First-principles data

We ran MACE-MPA-0+D3(BJ) (machine-learned potential) on As2Ba2In2P2Sr [Cm, no. 8] and found that its arithmetic mean of the Voigt and Reuss shear moduli is 21.75 GPa, its Young's modulus E in the Hill approximation is 55.98 GPa, its highest Γ-point phonon frequency of the simulation cell is 282.2 cm⁻¹, its ΔH_mix relative to Ba2SrIn2As4 (C2/m) and Ba2SrIn2P4 (C2/m) is 4.420 meV atom⁻¹, its Poisson's ratio (Voigt–Reuss–Hill average) is 0.287 and its isotropic aggregate V_P is 3.748 km s⁻¹.

When Ga2O7V2 [C2/m, no. 12] is calculated with PBEsol, the arithmetic mean of the Voigt and Reuss shear moduli is 55.97 GPa, the Young's modulus E in the Hill approximation is 150.2 GPa, the largest local magnetic moment (spin contribution) is 0.758 Bohr magnetons, the Poisson's ratio (Voigt–Reuss–Hill average) is 0.342, the isotropic aggregate V_P is 7.104 km s⁻¹ and the speed of sound (shear waves, polycrystal) is 3.480 km s⁻¹.

We ran PET-OMat-S (machine-learned potential) on AlNi4V [C2/m, no. 12] and found that its arithmetic mean of the Voigt and Reuss shear moduli is 73.33 GPa, its Young's modulus E in the Hill approximation is 194.3 GPa, its Poisson's ratio (Voigt–Reuss–Hill average) is 0.325, its isotropic aggregate V_P is 6.130 km s⁻¹, its speed of sound (shear waves, polycrystal) is 3.122 km s⁻¹ and its θ_D from the mean sound velocity is 461.4 K.

We ran PET-OMat-S (machine-learned potential) on Fe4Ni5Pt4 [I4/m, no. 87] and found that its arithmetic mean of the Voigt and Reuss shear moduli is 70.61 GPa, its Young's modulus E in the Hill approximation is 188.6 GPa, its C11 is 265.3 GPa, its C12 is 152.2 GPa, its C13 is 162.6 GPa and its C33 is 235.9 GPa.

When GeSeTe3Zr [Cmc21, no. 36] is calculated with PET-MAD-S 1.6+D3(BJ) (machine-learned potential), the arithmetic mean of the Voigt and Reuss shear moduli is 16.39 GPa, the Young's modulus E in the Hill approximation is 39.89 GPa and the Poisson's ratio (Voigt–Reuss–Hill average) is 0.217.

We ran MACE-MPA-0 (machine-learned potential) on LiO3Ru [R3c, no. 161] and found that its arithmetic mean of the Voigt and Reuss shear moduli is 67.24 GPa, its Young's modulus E in the Hill approximation is 174.6 GPa, its C11 is 244.8 GPa, its C12 is 90.05 GPa, its C13 is 109.9 GPa and its C33 is 191.1 GPa.

When Ag3Cd2Pd4 [Immm, no. 71] is calculated with MACE-MPA-0 (machine-learned potential), the arithmetic mean of the Voigt and Reuss shear moduli is 36.72 GPa, the Young's modulus E in the Hill approximation is 98.50 GPa, the highest Γ-point phonon frequency of the simulation cell is 159.2 cm⁻¹, the ΔH_mix relative to Pd4Ag5 (I4/mmm) and Pd4Cd5 (I4/mmm) is -35.19 meV atom⁻¹, the Poisson's ratio (Voigt–Reuss–Hill average) is 0.341 and the isotropic aggregate V_P is 3.818 km s⁻¹.

We ran PBEsol on wolframite-type scandium tantalate and found that its arithmetic mean of the Voigt and Reuss shear moduli is 74.43 GPa, its Young's modulus E in the Hill approximation is 196.7 GPa, its Poisson's ratio (Voigt–Reuss–Hill average) is 0.322, its isotropic aggregate V_P is 6.396 km s⁻¹, its speed of sound (shear waves, polycrystal) is 3.280 km s⁻¹ and its θ_D from the mean sound velocity is 483.2 K.

We ran MACE-MPA-0 (machine-learned potential) on C2Cr2N5Ti5 [R3m, no. 160] and found that its arithmetic mean of the Voigt and Reuss shear moduli is 149.7 GPa, its Young's modulus E in the Hill approximation is 373.3 GPa, its C11 is 446.6 GPa, its C12 is 146.9 GPa, its C13 is 155.4 GPa and its C33 is 406.0 GPa.

We ran MACE-MPA-0 (machine-learned potential) on HfZrCu6 [R-3] and found that its arithmetic mean of the Voigt and Reuss shear moduli is 35.55 GPa, its Young's modulus E in the Hill approximation is 97.86 GPa, its C11 is 185.0 GPa, its C12 is 106.8 GPa, its C13 is 83.57 GPa and its C33 is 278.5 GPa.

We ran HSE06 on CsSrCl3 [P4/mbm] and found that its arithmetic mean of the Voigt and Reuss shear moduli is 9.97 GPa, its Young's modulus E in the Hill approximation is 25.80 GPa, its C11 is 28.23 GPa, its C12 is 16.27 GPa, its C13 is 12.79 GPa and its C33 is 51.77 GPa.

When Cu6NiPt [C2/m, no. 12] is calculated with MACE-MPA-0 (machine-learned potential), the arithmetic mean of the Voigt and Reuss shear moduli is 54.04 GPa, the Young's modulus E in the Hill approximation is 145.0 GPa, the Poisson's ratio (Voigt–Reuss–Hill average) is 0.341, the isotropic aggregate V_P is 4.585 km s⁻¹, the speed of sound (shear waves, polycrystal) is 2.250 km s⁻¹ and the θ_D from the mean sound velocity is 325.5 K.

We ran SevenNet-l3i5 (machine-learned potential) on Pb5STe4 [Immm] and found that its arithmetic mean of the Voigt and Reuss shear moduli is 20.38 GPa, its Young's modulus E in the Hill approximation is 51.99 GPa, its highest Γ-point phonon frequency of the simulation cell is 157.6 cm⁻¹, its Poisson's ratio (Voigt–Reuss–Hill average) is 0.276, its isotropic aggregate V_P is 2.907 km s⁻¹ and its speed of sound (shear waves, polycrystal) is 1.618 km s⁻¹.

When Mg2ZnHgSe4 [Cm] is calculated with MACE-MPA-0 (machine-learned potential), the arithmetic mean of the Voigt and Reuss shear moduli is 17.37 GPa, the Young's modulus E in the Hill approximation is 46.26 GPa, the highest Γ-point phonon frequency of the simulation cell is 269.4 cm⁻¹, the ΔH_mix relative to MgHgSe2 (Cm) and MgZnSe2 (Cm) is 7.214 meV atom⁻¹, the Poisson's ratio (Voigt–Reuss–Hill average) is 0.331 and the isotropic aggregate V_P is 3.783 km s⁻¹.

When Al5Co2Ir4Ni2Sc3 [Pm, no. 6] is calculated with SevenNet-0 (machine-learned potential), the arithmetic mean of the Voigt and Reuss shear moduli is 36.26 GPa, the Young's modulus E in the Hill approximation is 102.5 GPa, the highest Γ-point phonon frequency of the simulation cell is 322.6 cm⁻¹, the Poisson's ratio (Voigt–Reuss–Hill average) is 0.414, the isotropic aggregate V_P is 5.128 km s⁻¹ and the speed of sound (shear waves, polycrystal) is 1.968 km s⁻¹.

We ran MACE-MPA-0 (machine-learned potential) on scandium vanadate (ScVO4) [Cmcm, no. 63] and found that its arithmetic mean of the Voigt and Reuss shear moduli is 42.41 GPa, its Young's modulus E in the Hill approximation is 107.6 GPa, its Poisson's ratio (Voigt–Reuss–Hill average) is 0.268, its isotropic aggregate V_P is 6.448 km s⁻¹, its speed of sound (shear waves, polycrystal) is 3.630 km s⁻¹ and its θ_D from the mean sound velocity is 501.9 K.